When AgZn2ScO4 (space group P-3m1) is calculated with HSE06, the calculated bandgap is 2.82 eV.
We ran r2SCAN on In2TiO2 (space group C2/m) and found that its bulk modulus K is 42 GPa.